Computed values

Crystal; Symmetry; Method; R(450 nm) [%]; R(550 nm) [%]; R(633 nm) [%]; R(650 nm) [%]
cubic ScRhPdBi; F-43m, no. 216; r²SCAN; 40; 45; 42; 43
hexagonal Ca2YZn6; P6/mmm, no. 191; r²SCAN; 63; 69; 74; 74
ScHf2Pd3; Imma; r²SCAN; 27; 44; 56; 58
tetragonal plutonium tetraboride (PuB4); P4/mbm, no. 127; r²SCAN; 41; 48; 50; 50
Sr3RuC4; C2/m; r²SCAN; 33; 41; 37; 38
tetragonal Y2MgS3; I4/mmm, no. 139; r²SCAN; 30; 42; 48; 51
tetragonal LaNi4Sb2; P42/mnm, no. 136; r²SCAN; 43; 48; 51; 51
tetragonal Ta5VIr2; P-4m2, no. 115; r²SCAN; 64; 64; 63; 63
rhombohedral NaPb2RhO6; R3, no. 146; r²SCAN; 20; 26; 26; 25
orthorhombic Hf2Ru3Ir3; Pmmm, no. 47; r²SCAN; 48; 61; 66; 67
orthorhombic SrLaPdAg; Amm2, no. 38; r²SCAN; 46; 49; 51; 51
monoclinic Mg2Pd3Ga2; C2/m, no. 12; r²SCAN; 52; 63; 72; 72
tetragonal Sc2PdIn; P4/mmm, no. 123; r²SCAN; 36; 41; 44; 45
tetragonal Ti2AlSi2; P4/mbm, no. 127; r²SCAN; 51; 55; 52; 52
Ca2Au6In; P-3m1; r²SCAN; 66; 73; 74; 74
orthorhombic RhIrGe2; Pmn21, no. 31; r²SCAN; 48; 46; 47; 46
orthorhombic Ca2CuGe6; Amm2, no. 38; r²SCAN; 57; 62; 63; 64
orthorhombic ordered Hf0.5Ti0.5Si2; Amm2, no. 38; r²SCAN; 51; 52; 52; 53
tetragonal Ni2PtAu; P4/nmm, no. 129; r²SCAN; 60; 65; 69; 70
tetragonal AgIn2Te4; I-4, no. 82; r2SCAN+rVV10; 32; 32; 24; 23
hexagonal MnAuZn4; P6/mmm, no. 191; r²SCAN; 64; 64; 59; 59
tetragonal V2PdPt; P4/mmm, no. 123; r²SCAN; 63; 60; 59; 58
Mn2Fe3; P4/mmm; r²SCAN; 59; 62; 61; 61
tetragonal U2PtC2; I4/mmm, no. 139; r²SCAN; 45; 47; 43; 43